First-principles data

With HSE06 on r²SCAN+rVV10 geometries, we obtain for a free-standing (001) film of 6 cation layers cut from tetragonal (P42/nmc) HfO2 (indexed on a 3.6 × 3.6 × 5.2 Å cell, with 1 HCl taken up on each face per 25 Å² cell) (remark: not checked against measurements; the film left that phase as it relaxed, and what it became depends on the search; sensitive to the arrangement of H) an absolute difference in E_vac between the top and bottom surfaces of 0.22 eV. With ωB97M-V//ωB97X-D3(BJ), we obtain for gaseous RhH(CO)3 (name: tricarbonylhydridorhodium) (remark: not checked against measurements) a vertical ionization energy of 8.47 eV, an ionization energy (adiabatic) of 8.19 eV, an EA (vertical) of 0.80 eV, an EA_adiab of 1.00 eV and an anion VDE of 2.03 eV. Calculations on one triplet O2 molecule in amorphous Si2N2O (at one cell's lowest site, centred 2.58 Å from the nearest atom of the undisturbed glass, closest contact O to O 2.54 Å, at rest) with r²SCAN+rVV10 (remark: a learned potential made the glass; the search can miss sites where the gas takes an electron or reacts) yield a largest harmonic wavenumber of the guest species with the host immobilized of 1610 cm⁻¹, a 2nd highest harmonic eigenfrequency of the guest with the glass immobilised of 220 cm⁻¹, a 3rd highest harmonic eigenfrequency of the guest with the glass immobilised of 150 cm⁻¹, a 4th highest harmonic normal-mode frequency of the gas species with the glass network fixed of 110 cm⁻¹, a 5th highest harmonic normal-mode frequency of the gas species with the glass network fixed of 90 cm⁻¹ and a 6th highest harmonic normal-mode frequency of the gas species with the glass network fixed of 80 cm⁻¹. With rev-vdW-DF2, we obtain for the reaction CH2C* → CH2* + C* on Si-terminated PtSi(011) (axes b < a < c) a transition-state C–C bond length for the bond being broken of 2.51 Å, an absolute value of the transition-state imaginary frequency, frozen slab of 256 cm⁻¹, a q_ads(TS), net Bader charge of -2.19 e and an E_ZPE(TS) − E_ZPE(IS) of -0.10 eV. Calculations on a Zn atom (bonded to 4 O at 2.00 to 2.10 Å) in amorphous InGaZnO₄ generated with a cooling rate of 270 K/ps (defect-free, melt-quenched sample 5) with HSE06 on r²SCAN geometries (remark: such values missed their lab check; a learned potential made the glass) yield a ⁶⁷Zn quadrupolar coupling constant C_Q of 15.7 MHz. Calculations on a-InGaZnO (In:Ga:Zn = 1:3:2) with one O atom replaced by N (charge 0, with N bonded to Ga at 1.92 Å, Zn at 1.99 Å, Zn at 1.99 Å, Zn at 2.02 Å) with DFT (r2SCAN) (remark: a learned potential made the glass) yield a Bader charge of that N of -1.23 e. Calculations on ZrCl₄ adsorbed on α-cristobalite SiO₂(101) with 4.9 Si-CH₃ per nm² (adsorbed without dissociation, 0.61/nm²) with rev-vdW-DF2//r²SCAN+rVV10 (remark: not checked against measurements) yield an E_ad (negative values indicate attraction to the surface) of -0.29 eV. Calculations on gaseous WOCl3 (p = 10 Pa, p(N₂) = 100 Pa) with unimolecular rate theory on CCSD(T)//PBE0-D3(BJ) (remark: the same calculation in ωB97M-V missed its lab check on main-group rates; a ground state's spin is unsure) yield a log10 of the upper-bound overall first-order rate of one-step unimolecular decomposition in s⁻¹ at 100 °C of -33.2, a log10 of the upper-bound overall first-order rate of one-step unimolecular decomposition in s⁻¹ at 200 °C of -22.9, a log10 of the upper-bound overall first-order rate of one-step unimolecular decomposition in s⁻¹ at 300 °C of -16.3 and a log10 of the upper-bound overall first-order rate of one-step unimolecular decomposition in s⁻¹ at 400 °C of -11.9. With scalar-relativistic r²SCAN, we obtain for a neutral Fe atom interacting with a neutral W atom in vacuum (lowest-energy electronic state found) a HOMO eigenvalue at an interatomic distance of 1.3 Å of -3.64 eV, a HOMO eigenvalue at an interatomic distance of 1.4 Å of -3.69 eV, a HOMO eigenvalue at an interatomic distance of 1.5 Å of -3.75 eV, a HOMO eigenvalue at an interatomic distance of 1.6 Å of -3.82 eV, a HOMO eigenvalue at an interatomic distance of 1.8 Å of -3.87 eV and a HOMO eigenvalue at an interatomic distance of 2 Å of -3.86 eV. With PBE0-D3(BJ), we obtain for the gas-phase reaction GaMe3(SMe2) → GaMe3 + Me2S an initial-state Ga-S bond length for the ligand that is lost of 2.568 Å, a sum of Wiberg-Mayer bond orders to the leaving ligand of 0.43, a relaxed force constant (1/compliance constant) of the scissile bond of 41 N/m, a total Bader charge of the departing ligand in the reactant complex of 0.11 e and an unrelaxed electronic dissociation energy of 76 kJ/mol. Calculations on a-InGaZnO (In:Ga:Zn = 3:1:1) with one O atom replaced by N (first shell of the O site before the defect is introduced: Ga at 2.00 Å, In at 2.19, 2.32 and 2.34 Å) with DFT (r2SCAN) (remark: a learned potential made the glass; not checked against measurements, and a related check on crystals missed; a single hole may be bound too weakly; one site in one model) yield a donor ionization energy (+1/0) of 0.77 eV, an E_CBM - E(0/−1) of 0.60 eV, an E(+1/0) - E_VBM of 0.54 eV and an acceptor ionization energy (0/−1) of 0.71 eV. Calculations on an ordered monolayer of the phosphonic acid C6H7O3P (R-PO(OH)2 → RPO3* + H2, R = phenyl) on bare Ru(0001) (3.17 molecules per nm², 1 per cell) with rev-vdW-DF2 (remark: not checked against measurements) yield a per-molecule reaction energy ΔE_r (from the uncoated surface and gaseous reactant, ΔE_r < 0 favorable) of -2.12 eV, an areal reaction energy ΔE/A (uncoated surface and gas as reference, ΔE < 0 favorable) of -6.7 eV/nm² and a substrate work function before coating of 5.35 eV. With transition-state theory on rev-vdW-DF2//r²SCAN+rVV10, we obtain for the reaction F* + aniline → NHPh* + HF on amorphous Si₃N₄ with 4.3 × 10¹⁴ F/cm² and 4.3 × 10¹⁴ NH/cm² (A = 1.16 nm², P = 10 Pa) (remark: this method missed its lab check on sticking probabilities; its edge-sharing tetrahedra may be unusually reactive; one patch of a glass that a learned potential made; the slab has a lower form; with estimated vibrations) a log10 of the forward rate constant from the adsorbed state (s⁻¹) at 250 °C of -1.2. With r²SCAN+rVV10, we obtain for AlMe2Cl adsorbed on fluorinated α-Al2O3(0001), with 5.1 terminal F and 5.1 bridging F per nm² (coverage 0.73 per nm², intact) a slab deformation energy of 1.68 eV, an E_def(adsorbate) of 0.84 eV, an interaction energy of adsorbate and substrate frozen in their adsorbed geometries of -4.29 eV and an E_ads,nl (nonlocal dispersion part of the adsorption energy) of -0.32 eV. Calculations on the reaction Ru(EtCp)2 → Ru(EtCp)* + EtCp* (Ru(EtCp)2 = bis(ethylcyclopentadienyl)ruthenium) at a full inhibitor layer of pyridine (bound by pyridine → C5H4N* + ½ H2; 4.7 per nm²) on bare Cu(111) slab (A = 1.48 nm², P = 10 Pa) with transition-state theory on rev-vdW-DF2//r²SCAN+rVV10 (remark: not checked against measurements; a surface atom is drawn up, over an unknown barrier; from a constrained structure, not a true saddle; with estimated vibrations) yield a log10 of the forward rate constant from the adsorbed state (s⁻¹) at 250 °C of -24.4. With HSE06 ΔSCF on r²SCAN+rVV10 geometries, we obtain for a Si atom (in Br3Si; bonded to 3 Br, and to Si of the surface) of reacted SiBr4 (split into Br3Si (on Si) and Br (on Si)) on bare Si(100), with buckled dimers (p(2×2)) (coverage 0.85 per nm²) (remark: its lab check passed, but had no case like this; other products may be lower) a Si 2p3/2 BE (vs. E_vac of the adsorbate-free surface, one-point calibration to experiment) of 107.19 eV and a ΔBE(Si 2p3/2) vs. the substrate peak of 2.90 eV. With DFT (r2SCAN), we obtain for Ti at the coincidence interface of Cu(111) with N-terminated wurtzite AlN(000-1) (one solute atom per 0.72 nm², matched at 13:9 surface cells, rotated by 13.9°, AlN strained by -2.2% and -2.2%) (remark: not checked against measurements; an idealized interface, with no sites tried inside the AlN; the fracture surfaces are metastable; the conductor would break within itself first) a surface segregation energy E_seg^surf relative to substitution in bulk Cu, solute on the Cu fracture surface (negative if bound) of -0.50 eV. With r²SCAN+rVV10, we obtain for a 5-atom Pt cluster on Ir(111) (lowest form found, unreacted with the surface) (remark: this method missed its lab check; a larger cell may hold a lower, longer shape) a cluster binding energy per atom vs. separated adatoms on the surface (positive = bound) of 0.44 eV, a binding energy of one atom to the rest of the adsorbed cluster, relative to an isolated adatom (positive if bound) of 0.80 eV, a formation energy per atom with respect to bulk metal of 0.50 eV, a mean adsorption energy per atom relative to free atoms (positive = exothermic) of 5.61 eV and an E_3 + E_2 − E_N (adsorbed clusters, N the total number of atoms) of 0.90 eV. With transition-state theory on optB88-vdW//r²SCAN+rVV10, we obtain for the reaction Ru(EtCp)2 → C14H17Ru* + H* (by C-H scission; Ru(EtCp)2 = bis(ethylcyclopentadienyl)ruthenium) at a full inhibitor layer of butylphosphonic acid (bound by BuPO3H2 → PC4H10O3* + ½ H2; 5.4 per nm²), less one molecule per cell, on bare W(110) slab (A = 1.48 nm², P = 10 Pa) (remark: not checked against measurements; an unconfirmed saddle; the reference layer relaxed to a lower form; with estimated vibrations) an activation energy of the reaction from the adsorbed state, from the local Arrhenius slope at 250 °C of 1.79 eV, a log10 of the forward rate constant from the adsorbed state (s⁻¹) at 250 °C of -4.6, a log10 of the rate constant of the reverse reaction in s⁻¹ at 250 °C of 9.0 and a log10 of the reactive uptake coefficient at 250 °C of -16.6. With DFT (r2SCAN), we obtain for charge-compensated Mn-doped tetragonal ZrO₂ (P42/nmc) with Mn on 9.38% of cation sites and vacancies on 4.69% of O sites (cell and ions relaxed to zero stress, single Zr₂₉Mn₃O₆₁ SQS cell) (remark: not checked against measurements; an electronic state is unsure) a direction-averaged optical permittivity of 5.03. With HSE06-D3(BJ)//r²SCAN+rVV10, we obtain for an inhibitor layer of butanal (bound by butanal → C4H8O*) on amorphous MoO₃ slab with a surface OH density of 4.1 per nm², modeling the native oxide on molybdenum (1.46 nm² periodic slab model) (remark: r2SCAN+rVV10 missed its lab check on layers' densities and losses; one patch of a glass that a learned potential made; some protons have moved; this layer may not form) a reaction energy per additional molecule on increasing the coverage from 4.1 to 4.8 nm⁻² of -0.33 eV and a reaction energy per additional molecule on increasing the coverage from 4.8 to 5.5 nm⁻² of 0.47 eV. Calculations on gaseous GeH3(NEtMe)⁺ (doublet, cation of: (ethylmethylamino)germane) with ωB97X-D3(BJ) yield a charge on the Ge atom from Hirshfeld population analysis (HPA) of 0.46 e, a Hirshfeld atomic charge of each terminal H bound to the Ge centre of -0.01 e, a q_Hirshfeld(NEtMe) of 0.57 e, a Hirshfeld spin population on the Ge atom of 0.02, a Hirshfeld N_α − N_β for each terminal H on the central Ge of 0.01 and an integrated Hirshfeld spin density on the ethylmethylamido ligand of 0.95. Calculations on (La, Ta)-codoped t-Hf₀.₅Zr₀.₅O₂ (P42/nmc) with dopants on 3.12% and 3.12% of cation sites, respectively (cell and ions relaxed to zero stress, single Hf₁₅Zr₁₅LaTaO₆₄ SQS cell) with HSE06 on r²SCAN+rVV10 geometries (remark: not checked against measurements) yield a calculated band-gap energy (counting any defect levels) of 5.6 eV. Calculations on PhMe adsorbed on Mo(110) with detailed balance with unit sticking on r²SCAN+rVV10//rev-vdW-DF2 (remark: the same calculation in rev-vdW-DF2 missed its lab check on binding energies) yield a log10 of the desorption rate constant in s⁻¹ at 200 °C of -12.2, a log10 of the desorption rate constant in s⁻¹ at 300 °C of -6.8 and a log10 of the desorption rate constant in s⁻¹ at 400 °C of -3.1. With BEEF-vdW on rescaled rev-vdW-DF2 geometries, we obtain for F in place of one N atom 4.3 Å below the TiN(100) surface (remark: the same calculation in rev-vdW-DF2 missed its lab check on pure metals) a substitution energy (F taken from gaseous HF minus ½ H2, N returned to gaseous NH3 minus 3/2 H2) of 1.45 eV. Calculations on Rh(cyclo[CCHCHCHCH]) adsorbed on Al/Rh-terminated RhAl(110) with rev-vdW-DF2 (remark: this method missed its lab check) yield an E_form (ref. Rh(s), CH₄(g), H₂(g)) of 6.27 eV. With ωB97X-D3(BJ), we obtain for gaseous Te(iPr)F⁺ (doublet, cation of: fluoro(isopropyl)tellurium) an E_ZPE of 2.615 eV. With transition-state theory on optB88-vdW//r²SCAN+rVV10 (no better than guessing on published processes), we obtain for the initial uptake of tricarbonyl(cycloheptatriene)molybdenum after the inhibitor bis(dimethylamino)dimethylsilane (100 Pa; a full layer wherever it stays) on bare Mo(110) versus amorphous SiO2 with 4.1 OH per nm² (precursor at 10 Pa) (remark: r2SCAN+rVV10 missed its lab check on sticking probabilities; first steps on ideal surfaces, not a film's selectivity; one patch of a glass that a learned potential made; the slab has a lower form; this approach missed its lab check on selectivity; uptake on Mo(110) is rough; uptake on SiO2 is rough) a log10[uptake rate on Mo(110) / uptake rate on SiO₂] at 150 °C of 3.0, a log10[uptake rate on Mo(110) / uptake rate on SiO₂] at 250 °C of 2.0 and a log10[uptake rate on Mo(110) / uptake rate on SiO₂] at 350 °C of 1.4. With PBEsol on HSE06 geometries, we obtain for N in an interstitial position in zincblende gallium(III) arsenide (charge 0, spin 1/2, about C2v symmetry, nucleus: Ga with 4 As at 2.43 to 2.45 Å, 5.8 Å from the atom with the most spin, mean of 4 alike) a spin density integrated over the atom's Voronoi cell of 0.009 electrons. Calculations on Ti(N(CH3)2)2(C2H5)Cl adsorbed on Al-terminated Al3Ti(110) with r²SCAN+rVV10//rev-vdW-DF2 (remark: the same calculation in rev-vdW-DF2 missed its lab check) yield an E_f [Ti(s)/CH₄(g)/NH₃(g)/HCl(g)/H₂(g) references] of 1.11 eV. With r²SCAN on r²SCAN+rVV10 geometries, we obtain for an unsupported orthorhombic SnO₂(100) film (α-PbO₂ type, Pbcn, 10 cation layers) (clean slab, indexed to a 4.7 × 5.7 × 5.2 Å bulk cell) (remark: not checked against measurements) a surface energy (mean of both faces) of 1.9 J/m^2, a total energy referenced to the bulk rutile structure (space group P42/mnm) of 408.4 meV per cation, a parent-crystal energy referenced to the bulk P42/mnm rutile phase of 50.4 meV per cation and an absolute difference in E_vac between the top and bottom surfaces of 0.00 eV. With RPBE//rev-vdW-DF2, we obtain for the reaction Rh(Cp)* → Rh* + (Cp)* on Rh(211) (remark: this method puts whole depositions too far uphill) a surface reaction energy ΔE, each adsorbate in its own cell of 0.16 eV.